Calculated properties

Compound & Space group & System & Method & Remark & Result \\
\hline
rhombohedral Pt3Ag5 & R-3m & Cd substituting for Ag (Cd_Ag) (site 1 of 3), 1 out of 20 & DFT-r2SCAN & - & density of states within about 0.4 eV of the Fermi energy 0.376 states/eV per atom \\
orthorhombic Hf2Au8Zn & Immm & (001) facet, 19.0 Å thick layer & DFT-HSE06 & - & density of states within about 0.2 eV of the Fermi energy 0.309 states/eV per atom \\
Ga3Al2P4Sb & R3m & (11-20) surface, 3.9 Å film & DFT (LDA) & doubtful: it includes the strain energy of another functional's geometry & specific surface energy 0.70 J m⁻² \\
monoclinic Hf2TiSnTe5S3 & Pm & - & r2SCAN+D3(BJ) & - & average distance from S to its 3 nearest neighbors 2.522 Å; average distance from Te to its 3 nearest neighbors 2.877 Å \\
hexagonal La3CSb & P63/mmc & - & DFT-HSE06 & doubtful: it includes the strain energy of another functional's geometry & formation energy from the elements -0.72 eV atom⁻¹ \\
monoclinic Cu2B2SSe3 & C2 & P substituting for S (P_S), 1 out of 4 & DFT-r2SCAN & - & length of lattice vector a 10.78 Å; b lattice parameter 5.285 Å; unit cell dimension c 5.156 Å; avg. dopant–NN distance (2 neighbors) 1.947 Å; ΔV_atom/V_atom 0.253 % \\
Pt3CuAl2 & P4/mmm & (110) surface, 8.0 Å film & DFT-r2SCAN & - & calculated VBM–CBM gap 0.00 eV \\
tetragonal La5In3 & I4/mcm & (101) facet, 8.3 Å thick layer & DFT-PBEsol & - & workfunction 3.27 eV \\
rhombohedral Ca2Mg4Zn & R-3m & (0001) facet, 7.4 Å thick layer & DFT (LDA) & - & specific surface energy 0.66 J m⁻² \\
hexagonal Be2Hf & P6/mmm & (11-20) facet, 11.3 Å thick layer & DFT-HSE06 & - & workfunction 4.36 eV \\
trigonal InAlSbAs & P3m1 & - & GW (G0W0@r2SCAN) & - & calculated VBM–CBM gap 0.72 eV \\
SrWGaO5 & C2/c & Nb substituting for W, 1 in 4 & v2-sregTM & - & density of states within about 0.4 eV of the Fermi energy 0.298 states/eV per atom \\
orthorhombic CaIrGa4 & Pmma & (001) facet, 6.9 Å thick layer & DFT-PBEsol & - & workfunction 3.48 eV \\
rhombohedral ordered Zr0.75Ti0.25Se2 & R-3m & - & rVV10 & - & volume 25.9 Å^3/atom \\
Mn2Fe2Co & R-3m & (10-11) surface, 6.3 Å film & DFT-PBEsol & doubtful & mean distance to the closest neighbouring atom 2.372 Å; slab thickness d between the centres of the outermost atoms 5.863 Å; shortest interatomic distance 2.348 Å \\
rhombohedral TaSe2 & R-3m & 2D sheet, 4-layer stack & LDA+SOC & - & density of states within about 0.2 eV of the Fermi energy 0.592 states/eV per atom \\